DFT results

When NiSi2 on Si is measured, the Schottky barrier for electrons is 0.67 eV (n-type) and the Schottky barrier for holes is 0.33 eV (single crystal, film, (111) face, epitaxial, 7-fold type B interface).
Task: estimate the r2SCAN with HSE06 band edges result for a NiSi2/Si(111) stack.
Answer: electron injection barrier 0.608 eV and hole injection barrier 0.511 eV